Simulation summary

formula; system; functional; remark; calculated mean energy of the majority-spin W d level in the gap relative to the VBM [eV]; calculated bottom of the majority-spin tungsten d band inside the band gap above the valence-band edge [eV]; calculated maximum energy of the majority-spin W d-derived gap states above the VBM [eV]; filling of the majority-spin tungsten d level in the gap [%]; PDOS weight on W of the majority-spin W-d in-gap state [%]
W_Sn-doped Zn₂SnO₄ (P₄₁₂₂) at 25% site fraction, 3.1×10²¹ W/cm³; periodically repeated neutral dopants, lattice constants fixed at the undoped r2SCAN values, no SOC; LAK on r²SCAN geometries; "not checked against measurements; dopant states pin the Fermi level, so the carrier count is an estimate"; 2.50; 2.31; 2.65; 99; 73